DFT results

When F on the O site in orthorhombic SrBa2O3 (space group Immm) (site 4j at 0.5 0 0.15) is calculated with HSE06 (remark: further charges may be stable), the (+/0) thermodynamic transition level above the valence band edge is 3.54 eV and the (+/0) thermodynamic transition level below the conduction band edge is 0.00 eV.
When a Ga vacancy defect in orthorhombic GaCd2AgS4 (space group Pmn2_1) is calculated with HSE06 (remark: further charges may be stable), the (3+/+) thermodynamic transition level above the valence band edge is 0.36 eV, the (3+/+) thermodynamic transition level below the conduction band edge is 1.86 eV, the (+/−) thermodynamic transition level above the valence band edge is 1.16 eV, the (+/−) thermodynamic transition level below the conduction band edge is 1.06 eV, the (−/3−) thermodynamic transition level above the valence band edge is 1.98 eV and the (−/3−) thermodynamic transition level below the conduction band edge is 0.25 eV.
We ran r²SCAN with HSE06 band edges on Nd on the Ba site in orthorhombic MgBa4Si2N6 (space group Fddd) (site 16g at 0.12 0.12 0.29) (remark: further charges may be stable; 4f levels left out) and found that its (+/0) thermodynamic transition level above the valence band edge is 2.53 eV and its (+/0) thermodynamic transition level below the conduction band edge is 0.02 eV.
We ran r²SCAN with HSE06 band edges on O vacancy in Ca2Pt3O8 (space group R-3m) (site 6c at 0 0 0.1) (remark: further charges may be stable) and found that its (0/−) thermodynamic transition level above the valence band edge is 1.63 eV, its (0/−) thermodynamic transition level below the conduction band edge is 1.28 eV, its (−/2−) thermodynamic transition level above the valence band edge is 2.05 eV and its (−/2−) thermodynamic transition level below the conduction band edge is 0.87 eV.
We ran r²SCAN with HSE06 band edges on Sb on the Te site in hexagonal BaGeTeO6 (space group P-6c2) (remark: further charges may be stable) and found that its (0/−) thermodynamic transition level above the valence band edge is 1.78 eV and its (0/−) thermodynamic transition level below the conduction band edge is 3.17 eV.
When V on Ga's site in GaAlSb2 (space group R3m) is calculated with r²SCAN+rVV10 with HSE06 band edges, the (0/−) thermodynamic transition level above the valence band edge is 0.83 eV and the (0/−) thermodynamic transition level below the conduction band edge is 0.22 eV.
When N on the O site in monoclinic TaLi5O5 (space group C2/m) (site 2d at 0 0.5 0.5) is calculated with HSE06, the (+/0) thermodynamic transition level above the valence band edge is 1.29 eV, the (+/0) thermodynamic transition level below the conduction band edge is 4.08 eV, the (0/−) thermodynamic transition level above the valence band edge is 1.73 eV and the (0/−) thermodynamic transition level below the conduction band edge is 3.63 eV.
We ran r2SCAN on a defect pair of Al at a substitutional site and O at a substitutional site in cubic diamond (carbon) and found that its (+/0) thermodynamic transition level above the valence band edge is 0.53 eV, its (0/−) thermodynamic transition level above the valence band edge is 2.54 eV and its (−/2−) thermodynamic transition level above the valence band edge is 3.90 eV.
When Li on the Sr site in Ruddlesden-Popper HfSr2O4 (space group I4/mmm) is calculated with HSE06 (remark: The perfect crystal gains by a distortion that a defect or a carrier set off in another calculation, so it is probably unstable at 0 K, and these numbers are for the undistorted form), the (+/−) thermodynamic transition level above the valence band edge is 0.99 eV and the (+/−) thermodynamic transition level below the conduction band edge is 4.28 eV.
We ran r²SCAN with HSE06 band edges on interstitial H in CaNb2O4 (space group Pbcm) and found that its (+/−) thermodynamic transition level above the valence band edge is 0.67 eV and its (+/−) thermodynamic transition level below the conduction band edge is 1.41 eV.
We ran r²SCAN+rVV10 with HSE06 band edges on N on S's site in PtP2S6 (space group C2) (site 4c at 0.24 -0.0 0.76) (remark: further charges may be stable) and found that its (0/−) thermodynamic transition level above the valence band edge is 1.01 eV and its (0/−) thermodynamic transition level below the conduction band edge is 0.90 eV.
We ran r²SCAN with HSE06 band edges on a Sr vacancy defect in monoclinic WCaSr2O6 and found that its (2+/+) thermodynamic transition level above the valence band edge is 0.85 eV, its (2+/+) thermodynamic transition level below the conduction band edge is 3.77 eV, its (−/2−) thermodynamic transition level above the valence band edge is 1.59 eV and its (−/2−) thermodynamic transition level below the conduction band edge is 3.04 eV.
We ran r²SCAN with HSE06 band edges on O vacancy in Al2Si2O7 (space group C2/c) (site 8f at 0.21 0.42 0.11) (remark: further charges may be stable) and found that its (2+/0) thermodynamic transition level above the valence band edge is 3.48 eV and its (2+/0) thermodynamic transition level below the conduction band edge is 3.70 eV.
We ran HSE06 on Mg on In's site in InAlN2 (space group Pna21) (remark: further charges may be stable) and found that its (0/−) thermodynamic transition level above the valence band edge is 0.50 eV and its (0/−) thermodynamic transition level below the conduction band edge is 2.27 eV.
When C on the N site in tetragonal ThNI (thorium nitride iodide) (space group P4/nmm) is calculated with HSE06 (remark: further charges may be stable), the (3+/−) thermodynamic transition level above the valence band edge is 1.51 eV and the (3+/−) thermodynamic transition level below the conduction band edge is 2.21 eV.
We ran r²SCAN with HSE06 band edges on Zn on the In site in monoclinic In2ZnAg2S5 (space group Cm) (site 2a at 0.81 0 0.8) and found that its (0/−) thermodynamic transition level above the valence band edge is 0.11 eV and its (0/−) thermodynamic transition level below the conduction band edge is 1.13 eV.
When Cl on the O site in monoclinic Dy(IO3)3 (dysprosium iodate) (space group P2_1/c) (site 4e at 0.37 0.66 0.05) is calculated with HSE06 (remark: 4f levels left out), the (+/0) thermodynamic transition level above the valence band edge is 2.07 eV, the (+/0) thermodynamic transition level below the conduction band edge is 2.83 eV, the (0/−) thermodynamic transition level above the valence band edge is 3.16 eV and the (0/−) thermodynamic transition level below the conduction band edge is 1.75 eV.
We ran DD-RSH-CAM on Li at an interstitial site in tetragonal chalcocite (copper(I) sulfide) and found that its (+/0) thermodynamic transition level above the valence band edge is 1.75 eV and its (+/0) thermodynamic transition level below the conduction band edge is 0.02 eV.
We ran r²SCAN+rVV10 with HSE06 band edges on Br on the Se site in monoclinic HfTl2Se3 (space group P2_1/m) (site 2e at 0.13 0.25 0.69) and found that its (+/0) thermodynamic transition level above the valence band edge is 1.01 eV and its (+/0) thermodynamic transition level below the conduction band edge is 0.01 eV.
We ran r²SCAN with HSE06 band edges on Be on the B site in tetragonal CuBO2 (space group I-42d) (remark: further charges may be stable; Its formation energy is below zero at every Fermi level, so either the crystal takes up this defect in bulk, or a competing phase that would limit it isn't listed) and found that its (0/−) thermodynamic transition level above the valence band edge is 0.98 eV and its (0/−) thermodynamic transition level below the conduction band edge is 1.93 eV.
We ran r²SCAN with HSE06 band edges on Si on the As site in monoclinic RhSbAs (space group P2_1/c) and found that its (0/−) thermodynamic transition level above the valence band edge is 0.01 eV and its (0/−) thermodynamic transition level below the conduction band edge is 0.58 eV.
When In vacancy in Cu2InGaO4 (space group P-3m1) is calculated with r²SCAN with HSE06 band edges (remark: further charges may be stable), the (2−/3−) thermodynamic transition level above the valence band edge is 1.15 eV and the (2−/3−) thermodynamic transition level below the conduction band edge is 0.72 eV.
When La on the Ca site in monoclinic ZrCaNa2Si2O7F2 (space group P2_1/c) is calculated with r²SCAN with HSE06 band edges (remark: further charges may be stable), the (+/0) thermodynamic transition level above the valence band edge is 5.21 eV and the (+/0) thermodynamic transition level below the conduction band edge is 1.53 eV.
When Ti on Nb's site in Ba2InNbO6 (space group Fm-3m) is calculated with HSE06 (remark: further charges may be stable), the (+/−) thermodynamic transition level above the valence band edge is 0.95 eV and the (+/−) thermodynamic transition level below the conduction band edge is 4.17 eV.
We ran HSE06 on a Se interstitial in rhombohedral ordered Mg0.8Zn0.2Se (space group R3m) (remark: further charges may be stable) and found that its (2+/0) thermodynamic transition level above the valence band edge is 0.39 eV, its (2+/0) thermodynamic transition level below the conduction band edge is 2.66 eV, its (0/2−) thermodynamic transition level above the valence band edge is 2.94 eV and its (0/2−) thermodynamic transition level below the conduction band edge is 0.11 eV.
We ran r²SCAN with HSE06 band edges on a Sr vacancy defect in hexagonal Nb2Sr4O9 (space group P6_3/m) (site 4f at 1/3 2/3 0.14) (remark: further charges may be stable) and found that its (2+/0) thermodynamic transition level above the valence band edge is 0.74 eV, its (2+/0) thermodynamic transition level below the conduction band edge is 4.68 eV, its (−/2−) thermodynamic transition level above the valence band edge is 1.76 eV and its (−/2−) thermodynamic transition level below the conduction band edge is 3.66 eV.
When a B vacancy defect in tetragonal AlAg2BS4 (space group I-4) is calculated with HSE06, the (+/2−) thermodynamic transition level above the valence band edge is 1.22 eV, the (+/2−) thermodynamic transition level below the conduction band edge is 2.00 eV, the (2−/3−) thermodynamic transition level above the valence band edge is 1.54 eV and the (2−/3−) thermodynamic transition level below the conduction band edge is 1.69 eV.
When a Se vacancy defect in tetragonal AlHg2AgSe4 (space group I-42m) is calculated with r²SCAN+rVV10 with HSE06 band edges (remark: further charges may be stable), the (2+/0) thermodynamic transition level above the valence band edge is 0.42 eV and the (2+/0) thermodynamic transition level below the conduction band edge is 0.57 eV.
When Se on Cd's site in CdZnSe2 (space group Pmn21) is calculated with r²SCAN+rVV10 with HSE06 band edges (remark: further charges may be stable), the (2+/+) thermodynamic transition level above the valence band edge is 0.10 eV, the (2+/+) thermodynamic transition level below the conduction band edge is 1.75 eV, the (+/0) thermodynamic transition level above the valence band edge is 0.35 eV, the (+/0) thermodynamic transition level below the conduction band edge is 1.50 eV, the (0/2−) thermodynamic transition level above the valence band edge is 1.52 eV and the (0/2−) thermodynamic transition level below the conduction band edge is 0.32 eV.
We ran r²SCAN with HSE06 band edges on a H vacancy defect in orthorhombic Li2OHI (space group Pnma) and found that its (+/0) thermodynamic transition level above the valence band edge is 1.38 eV, its (+/0) thermodynamic transition level below the conduction band edge is 4.07 eV, its (0/−) thermodynamic transition level above the valence band edge is 2.32 eV and its (0/−) thermodynamic transition level below the conduction band edge is 3.13 eV.
We ran r²SCAN+rVV10 with HSE06 band edges on Sr on the Ag site in tetragonal InCd2AgSe4 (space group I-42m) and found that its (+/0) thermodynamic transition level above the valence band edge is 1.18 eV and its (+/0) thermodynamic transition level below the conduction band edge is 0.01 eV.
We ran HSE06 on Ho on Sc's site in ScGa3N4 (space group Cm) (remark: 4f levels left out) and found that its (+/0) thermodynamic transition level above the valence band edge is 0.14 eV and its (+/0) thermodynamic transition level below the conduction band edge is 3.25 eV.